| compound | space group | case | theory | remark | result |
|---|---|---|---|---|---|
| YFI2 | P63/mmc, #194 | +3% equibiaxial strain in (11-20) | rVV10 | - | E_strain 7.756 meV/atom; average in-plane stress (tensile positive) 1.329 GPa |
| TiGeO4 | I-4m2 | +2% biaxial strain in the (001) plane | PET-OMAD-S (machine-learned potential) | - | E_strain 7.425 meV/atom; average in-plane stress (tensile positive) 5.280 GPa |
| alpha-lithium iodate | - | +1.6% equibiaxial strain in (0001) | SCAN+rVV10 | doubtful: the cell isn't fully relaxed | E_strain 3.051 meV/atom; average in-plane stress (tensile positive) 1.983 GPa |
| SrAg2PbCl6 | R-3 | +1.5% uniaxial strain along [1-100] | r2SCAN | - | E_strain 0.347 meV/atom; longitudinal stress in uniaxial tension (+) or compression (−) 0.252 GPa |
| ordered Mg0.2Zn0.8S0.8Se0.2 | R3m, #160 | +3% equibiaxial strain in (0001) | PBEsol | - | E_strain 15.01 meV/atom; average in-plane stress (tensile positive) 3.771 GPa |
| Ba2SnPbO6 | C2/m, #12 | uniaxially strained by -1% along [100] | r2SCAN | - | E_strain 0.940 meV/atom; longitudinal stress in uniaxial tension (+) or compression (−) -2.018 GPa |
| rock-salt calcium monotelluride | - | +4.5% (110) biaxial strain, out-of-plane dimension fixed | MACE-MPA-0+D3(BJ) (machine-learned potential) | - | E_strain 34.24 meV/atom; average in-plane stress (tensile positive) 3.512 GPa |
| PbN3Cl | P21/m | +1.6% uniaxial strain along [001] | SevenNet-l3i5 (machine-learned potential) | doubtful: it relaxed to a cell whose proportions differ from the given one's by over 8% | E_strain 0.304 meV/atom; longitudinal stress in uniaxial tension (+) or compression (−) 0.325 GPa |